rev-vdW-DF2 run on GaPtSi in P4/nmm (remark: doubtful: it includes the strain energy of another functional's geometry) finished: formation energy per atom = -0.50 eV per atom
HSE run on Cd5ZnS5Se in P2 finished: G_VRH = 20.14 GPa, E_VRH = 54.34 GPa, E_mix (ref. Zn6S5Se and Cd6S5Se, both C222) = 5.462 meV atom⁻¹, νH = 0.349, speed of sound (longitudinal, polycrystalline) = 4.255 km/s, isotropic aggregate VS = 2.049 km/s
LDA run on Y3ScO6 in R-3, P substituting for O (site 2 of 2), 1 in 24 finished: net spin magnetic moment per cell = 1 μB, highest spin magnetic moment among all atomic sites = 0.730 μB
GGA-PBEsol run on RuRh8 in I4/mmm, (100) surface, 4.0 Å film finished: surface formation energy = 2.83 J m⁻²